First-principles data

Compound & Symmetry & System & Method & Remark & Result \\
\hline
α-Al$_{2}$O$_{3}$(0001), hydroxylated, 15.3 bridging OH groups/nm² & - & reaction O-AlMe2* + H2O → O-AlMe(OH)* + CH4 (co-reactant's ligand exchange; following O-H* + AlMe3 → O-AlMe2* + CH4; the grafted Al is bonded to one O and one OH of the surface), cell cross-section 1.37 nm² parallel to the surface & transition-state theory on HSE06-D3(BJ)//r2SCAN+rVV10 & r2SCAN+rVV10 missed its lab check on barriers & log10 k (s⁻¹) for barrier crossing from the adsorbed state, 300 °C 6.9; log10 k (s⁻¹) for barrier crossing from the adsorbed state, 400 °C 7.6 \\
hafnium oxide (HfO$_{2}$) & Pca2$_{1}$ & Au interstitial (Au$_{i}$) & r2SCAN with HSE06 band edges & a lower state may be missing; spin-orbit coupling matters here, and is left out; less sure for a partly filled d or f shell; the carriers may be the host's own; an unsure finite-size correction; a charge may not be stable; the host's gap may be too narrow & ε(3+/4+) − E$_{v}$ 0.39 eV; E$_{c}$ − ε(3+/4+) 5.70 eV \\
[FeCl$_{3}$(H$_{2}$O)$_{3}$](aq) & - & distorted octahedral, sextet & ωB97M-V/SMD//B3LYP-D4 with no outer waters & - & HOMO eigenvalue -10.016 eV; LUMO eigenvalue (state may have diffuse character) -1.433 eV; ΔG$_{solv}$ (implicit solvent) -152.9 kJ/mol; total dipole moment 15.12 D \\
Ir(CH$_{2}$CHCH$_{2}$)* + H* → Ir* + CH$_{3}$CHCH$_{2}$* on Ir(111) & - & - & rev-vdW-DF2 & the saddle is only one stage's, and another may be higher; DFT didn't follow the whole path & Ir-C bond length in the transition state (breaking bond) 2.76 Å; d(C–H) at the transition state for the incipient bond 1.10 Å; rigid-slab imaginary frequency at the first-order saddle point, given as a positive number 86 cm⁻¹; Bader charge on the adsorbate in the transition state (net) -0.15 e; zero-point vibrational energy correction to the forward reaction barrier 0.04 eV \\
carbon (C) & Fd$\bar{3}$m & substitutional O (O$_{C}$), defect charge of +2 & r2SCAN & - & nearest-neighbor O–C distance (4 C atoms) 1.67 Å; O–C stretching force constant for the 4 nearest C neighbors -6.7 eV/Å² \\
the gas-phase ion-pair formation e⁻ + IrCp(CO)2 → IrCp(CO)⁻ + CO⁺ + e⁻ & - & - & B2GP-PLYP-D3(BJ)//ωB97X-D3(BJ) & not checked against measurements & thermochemical threshold E$_{th}$(0 K) 15.45 eV \\
adsorbed HF on clean RuAl(110) & - & adsorbed without dissociation, 1.00/nm² & r2SCAN+rVV10 & at best metastable, as a reacted form is lower in r2SCAN+rVV10 & surface preparation energy (distortion to the adsorption geometry) 0.01 eV; E$_{def}$(adsorbate) 0.02 eV; E$_{int}$ between the deformed adsorbate and surface -0.38 eV; ΔE$_{c}$,nl on adsorption (nonlocal dispersion term) -0.08 eV; ΔZPE_ads 0.03 eV; highest-frequency harmonic mode of the adsorbate 3482 cm⁻¹ \\
amorphous SiO$_{2}$ surface with an OH density of 4.1 nm⁻² & - & reaction [C2H3O2]* + MoF6 → F* + [C2H3O2]MoF5 at a full inhibitor layer of acetic acid (bound by AcOH + OH* → C2H3O2* + H2O; 3.4 per nm²), less one molecule per cell,, cell footprint 1.45 nm² & r2SCAN+rVV10 & not checked against measurements; one patch of a glass that a learned potential made; the slab has a lower form & final-state energy with products adsorbed, relative to reactants at infinite separation -1.14 eV; overall energy change of reaction from isolated reactants to isolated products -0.19 eV \\
wz-Al$_{0.67}$Sc$_{0.33}$N with Si and compensating vacancies on 18.8% and 6.25% of the cation lattice sites, respectively & - & fully relaxed, single Al$_{20}$Sc$_{16}$Si$_{9}$N$_{48}$ SQS & r2SCAN & - & κ$_{⊥}$ (static, perpendicular to c, fixed strain) 10.03; ε$_{∥}$(0) for E ∥ c at fixed strain 14.94 \\
gas-phase abstraction Ir(MeCp)(cod) + CH3 → Ir(cyclo[CH2CH2CHCHCH2CHCHCH])(MeCp) + CH4 & - & cod: 1,5-cyclooctadiene & PW6B95-D3(BJ)//ωB97X-D3(BJ) & the same calculation in ωB97M-V missed its lab check on transition metals' reaction enthalpies & ΔH$_{rxn}$ at 298 K -64.1 kJ/mol \\
clean (111)-oriented platinum surface & - & one impact of a neutral 6.8 eV Xe atom, incident at 30° from the normal, on a line that passes 0.53 Å from Pt at the top and 0.58 Å from Pt 2.3 Å below the top, slab at 0 K, depths below the host's highest atom, negative above it & r2SCAN molecular dynamics & one trajectory, not a mean & potential energy gain after 1.3 fs -0.06 eV; potential energy gain after 24 fs -0.11 eV; potential energy gain after 44.4 fs -0.09 eV; potential energy gain after 65 fs 0.24 eV; potential energy gain after 86.6 fs 1.60 eV; potential energy gain after 107.6 fs 4.30 eV \\
Ge (Fd-3m) with Bi on 1.85% of the Ge sites (8.1×10²⁰ cm⁻³) & - & periodic array of neutral dopants, at the undoped r2SCAN lattice, no spin-orbit coupling, conduction band edge taken at L & r2SCAN & the same calculation in HSE06 missed its lab check; the sampled k-points may miss some valleys & Fermi level relative to the valence band maximum 0.838 eV; optical band gap widening 0.479 eV; conduction-electron optical mass m$_{opt}$ 0.179 m0; unscreened free-carrier plasma energy 2.50 eV \\